DFT results

## Pd3Cu7 in P-1, silver on the palladium site (next to 12 Cu), on 1 of 9 sublattice sites
DFT-r2SCAN results
density of states within about 0.4 eV of the Fermi energy: 0.314 states/eV per atom

## VTeSe4 in C2/m, bismuth on the tellurium site, on 1 of 6 sublattice sites
DFT-r2SCAN results
density of states within about 0.4 eV of the Fermi energy: 0.356 states/eV per atom
degree of spin polarisation around E_F: 36.55 %
total spin magnetic moment of the cell: 6.585 μ_B
max. atomic spin moment m_s: 1.558 μ_B